Computed values

ZrC2 in P6/mmm by PBE → ΔE_f 0.71 eV/atom
CsK3Br4 in Pm-3m by PBEsol → ΔE_f -1.83 eV/atom
MoAlN2 in P3m1 by PET-OMat-S (machine-learned potential) → ΔE_f -0.71 eV/atom
BAl2As2Sb in I-4m2 by r2SCAN → ΔE_f -0.05 eV/atom
CdS in P6_3/mmc by r2SCAN+D4 → ΔE_f -0.72 eV/atom; vs expt.: CdS (greenockite, P63mc): formation enthalpy = -161.9 kJ/mol, or -0.839 eV/atom (298.15 K)
HgZnSe2 in P3m1 by PBE → ΔE_f -0.42 eV/atom
NaAsCO in R3m by LDA → ΔE_f -0.33 eV/atom
AlGa2P2As in I-4m2 by PET-OMAD-S (machine-learned potential) → ΔE_f -0.42 eV/atom
LuZr2B6 in R-3m by PBEsol → ΔE_f -0.98 eV/atom
MoSi2C3 in P3m1 by PBE (remark: doubtful: it includes the strain energy of another functional's geometry) → ΔE_f 0.10 eV/atom
Ag2CuIn in P-6m2 by r2SCAN → ΔE_f 0.14 eV/atom
HfWMoC2 in R3m by r2SCAN → ΔE_f -0.25 eV/atom
MgGeP2 in R-3m by PBE (remark: doubtful: it includes the strain energy of another functional's geometry) → ΔE_f -0.09 eV/atom
W7Ta in Pm-3 by PET-OMAD-S (machine-learned potential) → ΔE_f 0.11 eV/atom
CsInSe2 in I4/mcm by PET-OMAD-S (machine-learned potential) → ΔE_f -0.90 eV/atom
TiCoCuAl in P4mm by r2SCAN → ΔE_f -0.32 eV/atom
LuTi3N4 in Pm-3m by PW91 (remark: doubtful: it includes the strain energy of another functional's geometry) → ΔE_f -1.89 eV/atom
TiAlN2 in P4/nmm by PBEsol → ΔE_f -1.65 eV/atom
AgCuAl in F-43m by PBEsol → ΔE_f 0.10 eV/atom
TiNb2C3 in P-3m1 by PBEsol → ΔE_f -0.75 eV/atom
ScAlN2 in P-4m2 by PET-MAD-S 1.6 (machine-learned potential) → ΔE_f -1.66 eV/atom
K4BeAs2 in R-3m by LDA (remark: doubtful: it includes the strain energy of another functional's geometry) → ΔE_f -0.42 eV/atom
AgCuAl2 in P-6m2 by LDA → ΔE_f -0.11 eV/atom
MgSnO2 in R3m by r2SCAN → ΔE_f -1.82 eV/atom
CaNi2P2 in I4/mmm by LDA (remark: doubtful: it includes the strain energy of another functional's geometry) → ΔE_f -0.94 eV/atom
Sc2GaAlN4 in R3m by PBE → ΔE_f -1.20 eV/atom
Ru3Pd in Pm-3m by PW91 (remark: doubtful: it includes the strain energy of another functional's geometry) → ΔE_f 0.26 eV/atom
Sr2NH in R-3m by vdW-DF2 → ΔE_f -1.04 eV/atom
SiSn in P-6m2 by TPSS → ΔE_f 0.15 eV/atom
Zr2RuB in P63/mmc by r2SCAN → ΔE_f -0.28 eV/atom
Nowotny–Juza LiZnAs by optB88-vdW → ΔE_f -0.54 eV/atom
MoCu in P4/mmm by MACE-MPA-0 (machine-learned potential) → ΔE_f 0.23 eV/atom